Calculated properties

a-Al$_{2}$O$_{3}$ between two TaN(001) contacts (4.8 extra O/nm²), Ta atom (bonded to 1 O at 2.02 Å and 5 N at 2.14 to 2.34 Å; bonded to the added O; 4.3 Å into the electrode from the electrode's other outer plane) at interstitial O (3.3 Å into the electrode from the electrode's outer plane) in a stack / PBEsol ΔSCF on r2SCAN geometries (remark: atoms' shifts narrowly missed their lab check; one small model of the interface; the stack has a lower, rebuilt form; includes a wider rearrangement of the stack) / shift in Ta 4f core-electron binding energy (CEBE) on going from TaF$_{5}$ gas (vacuum-level zero) to the solid (Fermi-level zero): -11.35 eV / Ta 4f core-level shift relative to the mean binding energy inside the defect-free electrode: -0.07 eV / initial-state component of the Ta 4f binding-energy shift, referenced to the average peak position inside the electrode in the defect-free structure: -0.10 eV / final-state contribution to the Ta 4f core-level shift relative to the mean line inside the electrode without the defect: 0.03 eV